Computed values

[r2SCAN] Sc-doped Ir Σ5 (210)[001] symmetric tilt grain boundary (fcc), one solute per 0.83 nm² of GB, occupying the Ir site that is most compressed (remark: this method missed its lab check): segregation energy from a substitutional site in bulk Ir (negative if bound) = 0.06 eV